Calculated properties

Mn₂Ag₁₅O₃ in Cm / DFT (r2SCAN) / volume 16 Å³ per atom
Cs₂ZrBi₂ in Ibam / DFT (PBE) / volume 51 Å³ per atom
perovskite CeTaN₃ in Pnma / DFT (PBE) / volume 13 Å³ per atom
Ra₂AcPaO₆ in Fm3̄m / DFT (r2SCAN) / total magnetic moment per atom 0.0 μB per atom
YbSbO₄ in I4₁md / hybrid DFT (HSE06) / theoretical band gap 2.8 eV
Mg₃Cr₂O₆ in C2/m / r2SCAN+U / crystallographic density D_x 4.23 g/cm^3 / signed distance to the hull of all other phases (positive above) 82 meV per atom
K₂Lu₅Au₃O₁₀ in R3̄m / r2SCAN+rVV10 / E_f -2.7 eV/atom
Pd2Sn in Pnma / DFT (r2SCAN) / crystallographic density D_x 10.91 g/cm^3 / E_coh per atom 4.35 eV/atom / total DOS at the Fermi energy 0.36 per eV per atom; vs measured: density = 11.08 g/cm³ (paolovite, calculated from cell, X-ray)
Gd₂CuBi₂ in P6₃mc / DFT (r2SCAN) (remark: the magnetic order is undecided) / maximum local magnetic moment 7.17 μ_B / saturation magnetisation μ_0M_s 1.26 T / unsigned degree of spin polarisation at E_F 19 % / min(E_non-FM) − E_FM 0.0 meV per magnetic atom
witherite (BaCO₃) in Pnma / r2SCAN+rVV10 / crystallographic density D_x 4.40 g/cm^3 / signed distance to the hull of all other phases (positive above) -390 meV per atom / E_coh per atom 6.19 eV/atom; vs measured: density = 4.28 g/cm³ (witherite, approximate value)
CsTlO₂ in I4̄2d / hybrid DFT (HSE06) / theoretical smallest valence-to-conduction band separation at the same k-point 1.81 eV
LaZn₄ in I4/mmm / DFT (PBE) / crystallographic density D_x 6.69 g/cm^3 / E_coh per atom 2.06 eV/atom / total DOS at the Fermi energy 0.74 per eV per atom